Calculated properties

Task: estimate the DFT (PBEsol) result for a (0001)-oriented film of Mn₃Sn (thickness of about 8 Å, with substitution of the outermost Mn by Fe).
Answer: density of states within about 0.2 eV of the Fermi energy 0.947 states/eV per atom, spin polarization around the Fermi energy 9.84 % and largest single-site spin moment (m_max) 2.060 μ_B

Task: estimate the DFT (PBE) result for LaIrSi₃(100) surface [I4mm] (8.5 Å thick film).
Answer: density of states within about 0.2 eV of the Fermi energy 0.477 states/eV per atom

Q: What does DFT (r2SCAN) give for hcp gold (remark: doubtful)?
A: The density of states within about 0.2 eV of the Fermi energy is 0.290 states/eV per atom.

Q: What does PW91 give for a (111)-oriented film of molybdenum (Mo) (thickness of about 13 Å, with substitution of the outermost Mo by Au)?
A: The density of states within about 0.2 eV of the Fermi energy is 0.707 states/eV per atom.

Q: What does DFT (r2SCAN) give for TiGa₃(111) surface [Pm-3m] (9.1 Å thick film)?
A: The density of states within about 0.2 eV of the Fermi energy is 0.320 states/eV per atom.

Task: estimate the DFT (r2SCAN) result for IrCoCdSi(110) surface [P4mm] (8.0 Å thick film).
Answer: density of states within about 0.2 eV of the Fermi energy 0.413 states/eV per atom, spin polarization around the Fermi energy -10.45 % and largest single-site spin moment (m_max) 1.156 μ_B

Task: estimate the DFT (LDA) result for a (10-10) slab of magnesium stannide (Mg₂Sn) [P-62m] (19.4 Å thick film).
Answer: density of states within about 0.2 eV of the Fermi energy 0.439 states/eV per atom

Task: estimate the WC result for Pb₃C₂Ge(11-20) surface [P3m1] (7.8 Å thick film).
Answer: density of states within about 0.2 eV of the Fermi energy 0.382 states/eV per atom